LAK on r2SCAN geometries run on a-InGaZnO4 cooled at a rate of 3 × 10¹² K/s, In atom (bonded to 5 O; 3.39 Å from the defect) at an O vacancy holding one H (charge -1; as H on metal; the missing O was bonded to 3 Ga; nearest metals Ga at 1.9 Å, Ga at 2.4 Å, Ga at 2.5 Å, Ga at 2.7 Å and Zn at 3.4 Å) (remark: such values missed their lab check, which had only other elements; a learned potential made the glass; it may ionize in a larger cell; metals trap two of the electrons, and in HSE06 such forms are almost never as stable as charge +1) finished: ¹¹⁵In quadrupolar coupling constant C_Q = -353 MHz
DFT (r2SCAN) run on In2O3 in the amorphous state, In atom (bonded to 6 O; 3.60 Å from the defect) at interstitial H (charge -1; as H on metal; nearest metals In at 1.8 Å, In at 1.9 Å, In at 3.2 Å, In at 3.3 Å and In at 3.4 Å) (remark: such values missed their lab check, which had only other elements; a learned potential made the glass; usually not the lowest form at this charge; includes a lasting rearrangement of the glass) finished: ¹¹⁵In quadrupolar coupling constant C_Q = -250 MHz, ηQ = 0.57
HSE06 on r2SCAN geometries run on a-In–Ga–Zn–O with cation ratio In:Ga:Zn = 3:1:2, In atom (bonded to 5 O; 3.55 Å from the defect) at an O vacancy holding one H (charge +1; as H on metal; the missing O was bonded to 2 In and 2 Zn; nearest metals Zn at 1.9 Å, In at 2.1 Å, In at 2.9 Å, Zn at 3.1 Å and Ga at 3.1 Å) (remark: such values missed their lab check, which had only other elements; a learned potential made the glass) finished: ¹¹⁵In quadrupolar coupling constant C_Q = 188 MHz
LAK on r2SCAN geometries run on a-In–Ga–Zn–O with cation ratio In:Ga:Zn = 2:1:1, In atom (bonded to 5 O; 3.94 Å from the defect) at an O vacancy (charge +2; the missing O was bonded to 1 In, 1 Ga and 2 Zn; nearest metals Zn at 1.9 Å, In at 2.4 Å, Zn at 2.8 Å, Ga at 2.8 Å and Ga at 3.6 Å) (remark: such values missed their lab check, which had only other elements; a learned potential made the glass; includes a lasting rearrangement of the glass) finished: ¹¹⁵In quadrupolar coupling constant C_Q = 245 MHz
LAK on r2SCAN geometries run on amorphous ternary oxide containing indium and zinc in a mole ratio of 2 to 1, In atom (with a share of the trapped electrons; neighbours O at 2.16, 2.16 and 2.18 Å; nearest metal Zn at 2.70 Å; 1.69 Å from the defect) at an O vacancy (charge 0; the missing O was bonded to 2 In and 2 Zn; nearest metals In at 1.7 Å, Zn at 2.2 Å, In at 2.4 Å, Zn at 2.6 Å and Zn at 3.3 Å) (remark: such values missed their lab check, which had only other elements; a learned potential made the glass; the sign means little, as η is near 1) finished: ¹¹⁵In quadrupolar coupling constant C_Q = 251 MHz, ηQ = 0.94
LAK on r2SCAN geometries run on amorphous ternary oxide containing indium and zinc in a mole ratio of 1 to 1, In atom (bonded to 5 O and 1 H; to 6 O without the defect; 2.00 Å from the defect) at an O vacancy holding one H (charge -1; as H on metal; the missing O was bonded to 3 In and 1 Zn; nearest metals In at 1.7 Å, In at 2.3 Å, In at 2.5 Å, In at 2.5 Å and Zn at 3.5 Å) (remark: such values missed their lab check, which had only other elements; a learned potential made the glass; it may ionize in a larger cell; metals trap two of the electrons, and in HSE06 such forms are almost never as stable as charge +1) finished: ¹¹⁵In quadrupolar coupling constant C_Q = 122 MHz
LAK on r2SCAN geometries run on amorphous In-Ga-Zn oxide (In:Ga:Zn = 4:1:1), In atom (bonded to 6 O; 3.95 Å from the defect) at interstitial H (charge -1; as H on metal; nearest metals In at 1.8 Å, Zn at 2.1 Å, In at 2.6 Å, Zn at 2.8 Å and In at 3.0 Å) (remark: such values missed their lab check, which had only other elements; a learned potential made the glass; usually not the lowest form at this charge) finished: ¹¹⁵In quadrupolar coupling constant C_Q = 155 MHz
HSE06 on r2SCAN geometries run on a-In–Ga–Zn–O with cation ratio In:Ga:Zn = 10:1:1, In atom (bonded to 5 O; 3.11 Å from the defect) at interstitial H (charge -1; as H on metal; nearest metals In at 1.9 Å, In at 2.0 Å, Ga at 2.8 Å, Ga at 3.0 Å and In at 3.1 Å) (remark: such values missed their lab check, which had only other elements; a learned potential made the glass; usually not the lowest form at this charge) finished: ¹¹⁵In quadrupolar coupling constant C_Q = 151 MHz
HSE06 on r2SCAN geometries run on amorphous In-Ga-Zn oxide (In:Ga:Zn = 1:3:6), In atom (bonded to 5 O; to 6 O without the defect; 2.59 Å from the defect) at an O vacancy (charge 0; the missing O was bonded to 2 In, 1 Ga and 1 Zn; nearest metals Zn at 1.8 Å, In at 1.8 Å, Ga at 2.3 Å, In at 2.6 Å and Zn at 3.3 Å) (remark: such values missed their lab check, which had only other elements; a learned potential made the glass; it may ionize in a larger cell) finished: ¹¹⁵In quadrupolar coupling constant C_Q = 259 MHz
r2SCAN with semicore states run on a-In–Ga–Zn–O with cation ratio In:Ga:Zn = 4:2:3, In atom (bonded to 4 O at 2.03 to 2.15 Å), undefected host, quenched structure no. 6 (remark: such values missed their lab check, which had only other elements; a learned potential made the glass) finished: ¹¹⁵In quadrupolar coupling constant C_Q = -239 MHz
DFT (r2SCAN) run on amorphous ternary oxide containing indium and zinc in a mole ratio of 1 to 2, In atom (bonded to 4 O at 2.03 to 2.10 Å), undefected host, quenched structure no. 2 (remark: such values missed their lab check, which had only other elements; a learned potential made the glass) finished: ¹¹⁵In quadrupolar coupling constant C_Q = -199 MHz, ηQ = 0.81
DFT (r2SCAN) run on a-In–Ga–Zn–O with cation ratio In:Ga:Zn = 1:2:1, In atom (bonded to 5 O; 3.07 Å from the defect) at interstitial H (charge +1; as a hydroxyl; nearest metals Ga at 2.4 Å, Ga at 2.4 Å, Zn at 2.4 Å, Ga at 2.7 Å and Zn at 2.9 Å) (remark: such values missed their lab check, which had only other elements; a learned potential made the glass) finished: ¹¹⁵In quadrupolar coupling constant C_Q = -248 MHz, ηQ = 0.74